First-principles data

At the r2SCAN, for its lowest face level, Zr3N4 (C2/m, monoclinic) shows a specific surface energy of 1.10 J m-2 and a surface ionization energy of 5.44 eV.